First-principles data

r2SCAN+rVV10 gives an isolated Se atom on free-standing 1L h-BN with a hexagonal six-atom pore whose 6 rim atoms are each bonded to one H (remark: not checked against measurements) a further energy gain over its best ordinary site (at a site where it displaces an atom of the sheet, at coarser settings) of 1.83 eV.